DFT results

formula  case  functional  remark  result
α-cristobalite SiO2(101) with 4.9 single silanols per nm²  loss peak (mostly the antisymmetric C-H stretch of CH3 bonded to Si) in the infrared difference spectrum (after less before, reacting groups only, field normal to the surface, 20 cm-1 line width) of the step O-SiMe3* + WF6 → O-WF5* + SiMe3F (earlier: SiMe3(NMe2) binds at O-H and loses NMe2 as HNMe2), 1.6 nm² cell  r²SCAN+rVV10  such values missed their lab check in r2SCAN+rVV10; the product may have lower forms  harmonic frequency 3097 cm^-1
F-terminated monoclinic HfO₂(001) (7.6 bridging F/nm²)  surface Hf atom (bonded to 4 O and 2 F, and to O of the adsorbate; 1.1 Å below the adsorbate-free surface's top heavy atom; one of 2 alike) beside intact adsorbed Mo(CO)6, 0.95 nm⁻² coverage  HSE06 ΔSCF on r²SCAN+rVV10 geometries  its lab check passed, but had no case like this; one of several forms of this termination; the surface is metastable, as it has a lower form; its calibration, in a metal, may not carry over; less sure for a transition metal in a compound  Hf 4f7/2 binding energy (referenced to the vacuum level of the adsorbate-free surface, calibrated to one measured line) 22.75 eV